Computed values

rev-vdW-DF2//r2SCAN+rVV10 predicts that the etch step *NbCl4 + *Cl → NbCl5(g) (the Nb is an adatom, and takes Cl from the terrace) on Nb(110) with 0.8×10¹⁴ Cl/cm² on its terrace (in-plane supercell area: 1.23 nm2) (remark: not checked against measurements; its electronic state is in doubt) has a ΔE_rxn with the product adsorbed in its lowest-energy form found of 0.66 eV and a desorption energy of the gaseous product relative to its most stable adsorbed state found of 6.04 eV. optB88-vdW//r2SCAN+rVV10 gives the reaction O-H* + TiCl4 → O-TiCl3* + HCl at a full inhibitor layer of bis(dimethylamino)dimethylsilane (bound by SiMe2(NMe2)2 + H* → SiC4H12N* + C2H7N; 2.0 per nm²) on amorphous TiO₂ film surface with an areal OH density of 4.1/nm² (1.46 nm² periodic slab model) (remark: not checked against measurements; one patch of a glass that a learned potential made) an E(separated products) − E(separated reactants) of 0.30 eV. optB88-vdW//rev-vdW-DF2 predicts that the reaction Al(CH3CH(CH2)CH3)I* → AlI* + CH3CH(CH2)CH3* on Al-terminated Al3Ta(110) (remark: this method puts whole depositions too far uphill; the surface itself rearranges) has a reaction energy E_rxn, non-interacting separate adsorbates of 0.54 eV. ωB97M-V//r2SCAN+rVV10 gives the reaction CH3S* + H* → MeSH at a full inhibitor layer of methanethiol (bound by MeSH + OH* → CH3S* + H2O; 4.5 per nm²) on amorphous Al2O3 with 7.2 OH per nm² (1.11 nm² cell) (remark: r2SCAN+rVV10 missed its lab check on layers' densities and losses; one patch of a glass that a learned potential made; the slab has a lower form) a reaction energy before product desorption of 0.79 eV, an overall reaction energy to the desorbed, non-interacting products of 1.89 eV and a gaseous product desorption energy of 1.09 eV. rev-vdW-DF2 gives MoO₂(CH₃)Cl* dissociation into MoO₂Cl* and CH₃* on Mo(111) (remark: this method puts whole depositions too far uphill) a reaction energy E_rxn, non-interacting separate adsorbates of -0.33 eV. RPBE//rev-vdW-DF2 gives the elementary step H₂O(ads) + I(ads) → HI(ads) + OH(ads) on the Si-terminated (101̄2) surface of TaSi₂ (remark: not checked against measurements; the surface itself rearranges) a reaction energy E_rxn, non-interacting separate adsorbates of 0.43 eV. rev-vdW-DF2 predicts that the formation of Al(CH₃CH(CH₂)CH₃)F* and F* from Al(CH₃CH(CH₂)CH₃)F₂* on the RuAl(100) surface terminated by aluminum (remark: this method puts whole depositions too far uphill) has a reaction energy E_rxn, non-interacting separate adsorbates of 0.84 eV. RPBE//rev-vdW-DF2 gives the step TiBr₂* + H* → TiBr* + HBr* on the Si-terminated (111) facet of the C54 phase of TiSi₂ (remark: this method puts whole depositions too far uphill) a reaction energy E_rxn, non-interacting separate adsorbates of 1.01 eV. HSE06-D3(BJ)//r2SCAN+rVV10 predicts that the reaction H* + H* → H2(g) (recombinative desorption) at neighbouring atoms of two dimers in one row (Ge-H and Ge-H) on H-terminated Si(001)-(2×1) (2.36 nm² simulation cell) (remark: not checked against measurements) has a ΔE to the non-interacting products (reaction energy) of 1.77 eV, a reaction energy, final state = products on the surface before desorption of 1.68 eV and a ΔE_des of the gaseous product of 0.09 eV. optB88-vdW//rev-vdW-DF2 gives the step in which adsorbed IrF₆ and adsorbed Si react to give adsorbed IrF₅ and adsorbed SiF on Ir(211) (remark: this method puts whole depositions too far uphill) a reaction energy E_rxn, non-interacting separate adsorbates of -2.75 eV. rev-vdW-DF2//r2SCAN+rVV10 gives the reaction Ru(tmm)(CO)3 → Ru(tmm)(CO)2* + CO (Ru(tmm)(CO)3 = tricarbonyl(trimethylenemethane)ruthenium) at a full inhibitor layer of acetic acid (bound by AcOH + OH* → C2H3O2* + H2O; 3.4 per nm²) on native oxide of tungsten, modeled as amorphous WO₃ with 4.1 OH per nm² (1.46 nm² periodic slab model) (remark: not checked against measurements; one patch of a glass that a learned potential made) a reaction energy to the adsorbed products, relative to the separated reactants of 0.70 eV and an E(separated products) − E(separated reactants) of 0.95 eV. ωB97M-V//r2SCAN+rVV10 predicts that the reaction O-H* + SiH2(NEt2)2 → O-SiH(NEt2)2* + H2 (SiH2(NEt2)2 = bis(diethylamino)silane) on methylated amorphous SiO₂ with 2.8 Si-CH₃/nm² and 1.4 OH/nm² (model of SiOCH) (1.45 nm² periodic slab model) (remark: not checked against measurements; one patch of a glass that a learned potential made; the slab may have a lower form) has a reaction energy to the adsorbed products, relative to the separated reactants of -1.99 eV, an E(separated products) − E(separated reactants) of -1.91 eV and a gaseous product desorption energy of 0.08 eV. rev-vdW-DF2 predicts that Co(CH₂CHCH₂)(CO)₂(a) → Co(CO)₂(a) + CH₂CHCH₂(a), CoAl(110), Al/Co termination (remark: this method puts whole depositions too far uphill) has a reaction energy E_rxn, non-interacting separate adsorbates of -0.14 eV. RPBE//rev-vdW-DF2 predicts that the elementary step cyclo[CH₂CH₂CH₂CH₂CHCH]* → cyclo[CH₂CH₂CH₂CHCHCH]* + H* on the Ru(101̄5) surface (remark: not checked against measurements) has a reaction energy E_rxn, non-interacting separate adsorbates of -0.50 eV. rev-vdW-DF2//r2SCAN+rVV10 predicts that the reaction [C5H7O2]* + Mo(MeCp)(CO)2(NO) → [C5H7O2]Mo(MeCp)(CO)(NO)* + CO (Mo(MeCp)(CO)2(NO) = dicarbonyl(methylcyclopentadienyl)(nitrosyl)molybdenum) at a full inhibitor layer of acetylacetone (enol) (bound by Hacac + NH2* → C5H7O2* + NH3; 3.4 per nm²) on amorphous Si₃N₄ with surface densities of 4.3 NH₂ and 4.3 NH per nm² (1.16 nm² periodic slab model) (remark: not checked against measurements; its edge-sharing tetrahedra may be unusually reactive; one patch of a glass that a learned potential made; the slab has a lower form) has a reaction energy to the adsorbed products, relative to the separated reactants of 0.55 eV and an E(separated products) − E(separated reactants) of 0.67 eV. optB88-vdW//rev-vdW-DF2 gives CH₃CCH* → CH₂CCH* + H* on the N-terminated ε-TaN(101̄1) surface (remark: not checked against measurements) a reaction energy E_rxn, non-interacting separate adsorbates of -0.83 eV. r2SCAN+rVV10 predicts that the reaction Y-O + HF → Y-F + H-O of one molecule with one Y-O bond in amorphous phase of Y₂O₃ (at one 2.18 Å bond selected for low product energy, attacked Y coordinated by 6 O, leaving O by 3 Y, Y–O–Y angles of 98° and 110° to the breaking bond) (remark: this method missed its lab check on reaction energies; a learned potential made the glass; other bonds change too; the search is unsure in glasses with a metal; the molecule falls apart with no barrier; the attacked bond doesn't fully break) has an energy of the product minus that of the free molecule plus the empty glass of -2.53 eV. r2SCAN+rVV10 predicts that the reaction HBpin → C6H12BO2* + H* (by C-H scission; HBpin = pinacolborane) on bare tungsten(110) (1.13 nm² periodic slab model) (remark: not checked against measurements) has a reaction energy to the adsorbed products, relative to the separated reactants of -2.73 eV. optB88-vdW//r2SCAN+rVV10 predicts that the reaction Ru(chd)(CO)3 → Ru(chd)(CO)2* + CO (Ru(chd)(CO)3 = tricarbonyl(1,3-cyclohexadiene)ruthenium) on amorphous HfO2 with 6.7 OH per nm² (1.19 nm² cell) (remark: not checked against measurements; one patch of a glass that a learned potential made) has a reaction energy to the adsorbed products, relative to the separated reactants of 0.01 eV, an E(separated products) − E(separated reactants) of 0.21 eV and a gaseous product desorption energy of 0.19 eV. optB88-vdW//rev-vdW-DF2 predicts that scission of Al(CH₃)Br₂* into Al(CH₃)Br* and Br* on γ-TiAl(110) terminated by Al (remark: this method puts whole depositions too far uphill) has a reaction energy E_rxn, non-interacting separate adsorbates of 0.11 eV. rev-vdW-DF2 predicts that the surface reaction CHCHCHCHCC_ads → CCHCHCHCC_ads + H_ads on single-crystal Cu(111) (remark: not checked against measurements) has a reaction energy E_rxn, non-interacting separate adsorbates of 0.15 eV. optB88-vdW//rev-vdW-DF2 gives the β-Mo₂N(001) surface reaction Mo(NH₂)F₃(ad) + H(ad) → Mo(NH₂)F₂(ad) + HF(ad) (Mo/N termination) (remark: this method puts whole depositions too far uphill) a reaction energy E_rxn, non-interacting separate adsorbates of 1.86 eV. r2SCAN+rVV10//rev-vdW-DF2 gives the splitting of SiCl₂N(CH₃)₂* into N(CH₃)₂* and SiCl₂* on the tetragonal WSi₂(112) surface with silicon as the outermost layer (remark: not checked against measurements) a reaction energy E_rxn, non-interacting separate adsorbates of 0.21 eV. optB88-vdW//r2SCAN+rVV10 gives the reaction MoF6 → MoF4* + F* + F* (in which further bonds part too) on TiC (100), bare (1.21 nm² periodic slab model) (remark: not checked against measurements; other bonds change too) an annealed-surface reaction energy, separated reactants to adsorbed products of -3.70 eV.